1. Zn2Cd3S3Se2 [#8], +1.12% shear deformation between [001] and [010]: DFT-LDA computed direct band gap 0.845 eV
2. Cd4SSe3 [#160]: HSEsol computed direct band gap 1.439 eV